DFT results

Within DFT (PBEsol), isolated Sn(ads) at step B (triangular microfacet) of Ti(0001) (remark: the same calculation in r2SCAN+rVV10 missed its lab check on metal adatoms; one such structure, met by chance) is found to have an adsorption energy vs. the gas-phase atom in the incorporated or restructured geometry of -5.653 eV. the Nb monomer at an A step (square microfacet) on Pt(111) was studied in DFT (PBEsol) (remark: the same calculation in r2SCAN+rVV10 missed its lab check on metal adatoms; one such structure, met by chance), where its adsorption energy vs. the gas-phase atom in the incorporated or restructured geometry equals -9.549 eV. Mo/Zn(2 ML)/Cu(100) (single adatom, pseudomorphic film) was studied in r²SCAN+rVV10 (remark: this method missed its lab check on metal adatoms; a lower site may have been missed; functionals disagree on its spin; the added element's arrangement is assumed; one such structure, met by chance), where its adsorption energy vs. the gas-phase atom in the incorporated or restructured geometry equals -4.839 eV. Within r²SCAN+rVV10, a single Mn adatom on the uncovered wurtzite ZnO(10-10) surface (remark: this method missed its lab check on metal adatoms; one such structure, met by chance) is found to have an adsorption energy vs. the gas-phase atom in the incorporated or restructured geometry of -3.227 eV. a single Cu adatom on Al(111) with W in a quarter of its top layer was studied in r²SCAN+rVV10 (remark: this method missed its lab check on metal adatoms; the added element's arrangement is assumed; one such structure, met by chance), where its adsorption energy vs. the gas-phase atom in the incorporated or restructured geometry equals -3.570 eV.